Computed values

With DFT (r2SCAN), we obtain for Ag5Zn3 (Cmmm) a plasma frequency of 8.39 eV, a root mean square (RMS) electron velocity on the Fermi surface of 12.9 ×10⁵ m/s, a ρλ of 9.36 ×10⁻¹⁶ Ω m², a minimum plasma energy ħω_p of 7.67 eV, an ωp,max of 9.04 eV and a ρλ product along the best axis of 8.18 ×10⁻¹⁶ Ω m².
With DFT (r2SCAN), we obtain for Sr2ScPd4Sn3 (P-4m2) a wavelength of the reflectance dip of 520 nm and a dip reflectance of 46 %.